DFT results

crystal & system & theory & remark & result \\
\hline
NH2 adsorbed on Al-terminated D023-ZrAl3(110) & - & optB88-vdW//rev-vdW-DF2 & the same calculation in rev-vdW-DF2 missed its lab check & formation energy (against NH3(g) and H2(g)) -1.56 eV \\
HCOO adsorbed on Mo(110) precovered with 1.8 CH2CHCHCH2 per nm² & 1.12 nm² cell & rev-vdW-DF2 & this method missed its lab check on clean surfaces; the layer has a lower arrangement that the search missed & formation energy (against H2O(g), CH4(g) and H2(g)) -0.28 eV; change in adsorption energy from the clean surface (positive if weaker) -0.13 eV \\
H* on Al-terminated RuAl(100) with Cl preadsorbed at a coverage of 5.6 nm⁻² & A = 1.07 nm² & r2SCAN+rVV10//rev-vdW-DF2 & the same calculation in rev-vdW-DF2 missed its lab check on clean surfaces; the search may have missed a lower arrangement of the layer & formation energy (against H2(g)) -0.50 eV; change in adsorption energy from the clean surface (positive if weaker) -0.40 eV \\
SiH2I adsorbed on Si-terminated NiSi2(111) precovered with 7.8 Cl per nm² & 1.15 nm² cell & rev-vdW-DF2 & this method missed its lab check on clean surfaces; the surface itself rearranges & formation energy (against SiH4(g), HI(g) and H2(g)) 0.06 eV; change in adsorption energy from the clean surface (positive if weaker) 1.63 eV \\
Ir(cyclo[CCH$_{2}$CH$_{2}$CHCHCH$_{2}$CH$_{2}$CH])(C2H5C5H4) adsorbed on Ir(100) & - & RPBE//rev-vdW-DF2 & the same calculation in rev-vdW-DF2 missed its lab check; an adsorbate's ring lies on the surface, and has nearly left its metal & formation energy (against Ir(s), CH4(g) and H2(g)) 16.58 eV \\
C on Si's site near the interface of Si4O5N2 on Si(001) & 1.5 Å into the amorphous Si4O5N2 from interface 2, at a site bonded to 1 N + 3 O, Fermi level at the VBM of Si, against graphite and Si & DFT-r2SCAN & one site in one model; not checked against measurements & formation energy (charge 0) 6.66 eV \\
Zn on Al's site near the interface of amorphous Al2O3 on amorphous InGa3Zn2O8 & 0.2 Å into the amorphous Al2O3 from interface 2, at a site bonded to 4 O, Fermi level at the VBM of amorphous InGa3Zn2O8, against hcp Zn and fcc Al & DFT-HSE06 & one site in one model; a hybrid's energy for a metal is a doubtful reference; not checked against measurements & formation energy (charge +1) 4.05 eV; formation energy (charge 0) 5.61 eV; formation energy (charge -1) 7.00 eV \\
RuO(CH2CHCHCH2) adsorbed on Ru(10-15) precovered with 8.9 O per nm² & 1.35 nm² cell & r2SCAN+rVV10//rev-vdW-DF2 & the same calculation in rev-vdW-DF2 missed its lab check on clean surfaces; the layer rearranges into a higher form than its reference, and a lower one may exist; the search may have missed a lower arrangement of the layer & formation energy (against Ru(s), CH4(g), H2O(g) and H2(g)) 4.45 eV \\
Ge on Hf's site near the interface of amorphous HfO2 on amorphous SiO2 & 0.1 Å into the amorphous HfO2 from interface 2, at a site bonded to 7 O, Fermi level at the VBM of amorphous HfO2, against Ge and hcp Hf & DFT-HSE06 & one site in one model; includes a wider rearrangement of the stack; a hybrid's energy for a metal is a doubtful reference; not checked against measurements & formation energy (charge +2) 4.59 eV \\
interstitial-type O defect near the boundary of non-crystalline Al$_{2}$O$_{3}$ on non-crystalline In$_{3}$GaZn$_{2}$O$_{8}$ & 0.3 Å into the amorphous Al2O3 from interface 1, bonded to 3 Al at charge 0, bonded to 3 Al + 1 In at charge -2, Fermi level at the VBM of amorphous In3GaZn2O8, against O2 molecules & DFT-r2SCAN & one site in one model; not checked against measurements & formation energy (charge -2) 2.86 eV \\
an O vacancy in amorphous In-W oxide (In:W = 5:1) & mean over sites, Fermi level at the conduction band minimum, against ½O2 & DD-PBE0 & a learned potential made the glass; not checked against measurements; single trapped electrons weren't searched, and may be lower in hybrids; at some sites another trap is over 1 eV lower & formation energy (charge 0) 3.55 eV \\
SiH$_{2}$ adsorbed on Si-terminated Mo$_{3}$Si(110) precovered with 17.7 F per nm² & A = 1.35 nm² & optB88-vdW//rev-vdW-DF2 & the same calculation in rev-vdW-DF2 missed its lab check on clean surfaces; the surface itself rearranges; the layer rearranges into a higher form than its reference, and a lower one may exist; an adsorbed state may be short-lived & formation energy (against SiH4(g) and H2(g)) 1.32 eV; change in adsorption energy from the clean surface (positive if weaker) 2.19 eV \\
MoBr adsorbed on Mo/Si-terminated tetragonal MoSi2(110) & - & RPBE//rev-vdW-DF2 & the same calculation in rev-vdW-DF2 missed its lab check & formation energy (against Mo(s), HBr(g) and H2(g)) -0.24 eV \\
V_O in amorphous In-Mg-O (In:Mg = 5:1 at. ratio) & 10-site average, 3 In + 1 Mg around O, E$_{F}$ = E$_{CBM}$, chemical potential from ½O$_{2}$ & DFT-HSE06 & a learned potential made the glass; not checked against measurements & formation energy (charge +2) 2.39 eV \\
interstitial chlorine in amorphous In$_{2}$O$_{3}$ & site where it relaxes to chloride at q = -1, with Cl–In bonds of 2.48 and 2.82 Å, Fermi level at the CBM, referenced to ½Cl$_{2}$ & HISS & a learned potential made the glass; not checked against measurements; one site in one model & formation energy (charge -1) -1.63 eV \\
cyclo-C(CH$_{2}$CH$_{3}$)(SiCl$_{2}$)CHCHCHCH adsorption structure on CoSi$_{2}$(110) with Co/Si surface termination & - & rev-vdW-DF2 & this method missed its lab check & formation energy (against CH4(g), SiH4(g), HCl(g) and H2(g)) 3.57 eV \\